intergranular molybdenum diffusion along the Σ3(111)[1-10] symmetrical tilt boundary in fcc iridium was studied in RPBE (remark: the same calculation in r2SCAN missed its lab check), where its E(substitutional Mo) − E(most stable Mo state there) equals 0.00 eV and its ΔE(Mo_Ir–V_Ir) vs. the lowest-energy Mo configuration there equals 1.12 eV.
Within r²SCAN, Mo diffusion along the (11-24)[1-100] symmetric tilt grain boundary in hcp Ru (remark: this method missed its lab check) is found to have an E(substitutional Mo) − E(most stable Mo state there) of 0.00 eV, a ΔE(Mo_Ru–V_Ru) vs. the lowest-energy Mo configuration there of 1.07 eV and a relative energy of the Mo interstitial or interstitialcy, referenced to the most stable Mo state there of 1.32 eV.